Calculated properties

bromellite (BeO), point defect Ag_{i} by r²SCAN → distance from the Ag atom to its nearest neighbour, O (charge +3) 1.86 Å, distance from the Ag atom to its nearest neighbour, O (charge +2) 1.91 Å, distance from the Ag atom to its nearest neighbour, O (charge +1) 2.00 Å
tetragonal perovskite TiBaO3, point defect Ag_{Ti} by DD-RSH-CAM (remark: the perfect host is probably unstable at 0 K; this charge state isn't settled) → distance from the Ag atom to its nearest neighbour, O (charge +1) 1.93 Å, displacement of the Ag atom from the lattice site (charge +1) 0.21 Å, distance from the Ag atom to its nearest neighbour, O (charge 0) 2.00 Å, displacement of the Ag atom from the lattice site (charge 0) 0.12 Å, distance from the Ag atom to its nearest neighbour, O (charge -1) 2.00 Å, displacement of the Ag atom from the lattice site (charge -1) 0.13 Å
cubic La2O3 (space group Ia-3, cubic), point defect Ag_{La}, 24d Wyckoff site with 6 oxygen neighbors, average site–O distance 2.45 Å by HSE06 (remark: this charge state isn't settled) → distance from the Ag atom to its nearest neighbour, O (charge +3) 2.02 Å, displacement of the Ag atom from the lattice site (charge +3) 0.92 Å, distance from the Ag atom to its nearest neighbour, O (charge 0) 2.03 Å, displacement of the Ag atom from the lattice site (charge 0) 0.93 Å, distance from the Ag atom to its nearest neighbour, O (charge -1) 2.16 Å, displacement of the Ag atom from the lattice site (charge -1) 0.64 Å
tetragonal GeO2, point defect Ag_{i} by DD-RSH-CAM → distance from the Ag atom to its nearest neighbour, O (charge +3) 1.85 Å, distance from the Ag atom to its nearest neighbour, O (charge +2) 1.95 Å, distance from the Ag atom to its nearest neighbour, O (charge +1) 2.10 Å
α-TeO2 (space group P41212, tetragonal), point defect Ag_{i} by HSE06 → distance from the Ag atom to its nearest neighbour, O (charge +3) 1.95 Å, distance from the Ag atom to its nearest neighbour, O (charge +2) 2.05 Å, distance from the Ag atom to its nearest neighbour, O (charge +1) 2.25 Å, distance from the Ag atom to its nearest neighbour, O (charge -1) 2.20 Å